{"formula": "a-InZnO (In:Zn = 5:1)", "case": "In atom (bonded to 5 O at 2.12 to 2.22 Å), defect-free, quenched sample 4", "xc": "HSE06 on r²SCAN geometries", "remark": "such values missed their lab check, which had only other elements; a learned potential made the glass", "¹¹⁵In NMR quadrupolar coupling parameter C_Q [MHz]": 213}
{"formula": "amorphous In-Zn oxide (In:Zn = 2:1)", "case": "In atom (with a share of the trapped electrons; neighbours O at 2.12, 2.15, 2.28 and 2.56 Å; nearest metal In at 2.97 Å; 4.5 Å from the defect) at interstitial H (charge -1; as a hydroxyl; nearest metals Zn at 2.5 Å, Zn at 2.6 Å, In at 2.7 Å, In at 2.8 Å and In at 2.9 Å)", "xc": "r²SCAN", "remark": "such values missed their lab check, which had only other elements; a learned potential made the glass; metals trap two of the electrons, and in HSE06 such forms are almost never as stable as charge +1; includes a lasting rearrangement of the glass", "¹¹⁵In NMR quadrupolar coupling parameter C_Q [MHz]": 192, "electric-field-gradient (EFG) asymmetry η": 0.25}
{"formula": "a-InGaO (In:Ga = 2:1)", "case": "In atom (bonded to 5 O; to 6 O without the defect; 2.39 Å from the defect) at an O vacancy (charge +2; the missing O was bonded to 3 In and 1 Ga; nearest metals In at 2.4 Å, Ga at 2.5 Å, In at 2.5 Å, In at 2.6 Å and Ga at 3.3 Å)", "xc": "LAK on r²SCAN geometries", "remark": "such values missed their lab check, which had only other elements; a learned potential made the glass; includes a lasting rearrangement of the glass", "¹¹⁵In NMR quadrupolar coupling parameter C_Q [MHz]": 355}
{"formula": "amorphous In-Ga-Zn oxide (In:Ga:Zn = 3:2:1)", "case": "In atom (bonded to 5 O; 3.56 Å from the defect) at interstitial H (charge -1; as a hydroxyl; nearest metals Ga at 2.4 Å, In at 2.5 Å, In at 2.8 Å, In at 3.0 Å and In at 3.6 Å)", "xc": "r²SCAN", "remark": "such values missed their lab check, which had only other elements; a learned potential made the glass; it may ionize in a larger cell; metals trap two of the electrons, and in HSE06 such forms are almost never as stable as charge +1", "¹¹⁵In NMR quadrupolar coupling parameter C_Q [MHz]": -213, "electric-field-gradient (EFG) asymmetry η": 0.50}
{"formula": "a-In–Ga–Zn–O with cation ratio In:Ga:Zn = 3:1:1", "case": "In atom (bonded to 6 O at 2.05 to 2.38 Å), defect-free, quenched sample 8", "xc": "HSE06 on r²SCAN geometries", "remark": "such values missed their lab check, which had only other elements; a learned potential made the glass", "¹¹⁵In NMR quadrupolar coupling parameter C_Q [MHz]": 193}